Simulation summary

Crystal & Case & Functional & Remark & d$_{min}$(Ru–Al) [Å] & Longest Ru–Al bond length [Å] & Shortest Ru–Ru bond length [Å] & max. Ru-Ru bond distance [Å] & Ru–Cl bond length to the adsorbate [Å] \\
\hline
bare (110) face of RuAl & surface Ru atom (bonded to 6 Al and 4 Ru, and to Cl of the adsorbate; level with the adsorbate-free surface's top heavy atom; one of 2 alike) beside reacted ClF3 (split into Cl (on Al and Ru), F (on Al and Ru) and 2 × F (on Al)), areal coverage of 1.00 per square nanometer & r2SCAN+rVV10 & other products may be lower & 2.48 & 2.72 & 2.76 & 3.23 & 2.53 \\